DFT results

With OFR2, we obtain for the point defect Ge_Si (4-fold site) in AlNi4Ca2Si3 (C222) (1/9 substitution) (remark: doubtful: it includes the strain energy of another functional's geometry) a substitution energy of 0.18 eV.

Calculations on Ni3Co8Rh5 (P3m1) with SevenNet-l3i5 (machine-learned potential) yield a shear modulus (Hill average) of 69.95 GPa, a Young's modulus (Hill average) of 189.9 GPa, an elastic constant C11 of 336.3 GPa, an elastic constant C12 of 200.8 GPa, an elastic constant C13 of 147.9 GPa and an elastic constant C33 of 334.8 GPa.